Computed values

1. Ir₃Au₂ (R3̄m): DFT-PBEsol formation energy 0.27 eV/atom